YBi3O4Se2 (Amm2) by SG4 → effective mass of electrons 0.55 mₑ
BaSO4 (Pnma), (001) surface, 7.1 Å film by HSE12 → computed lowest direct bandgap 7.258 eV
Nb3Mo (P4/mmm) by r2SCAN meta-GGA → unit-cell parameter a 4.604 Å, unit-cell parameter c 3.263 Å
Ba4PbSn3O12 (No. 229), V_{Sn}^×, 40-atom simulation cell, with respect to the elemental phases by r2SCAN meta-GGA → E_f 11.89 eV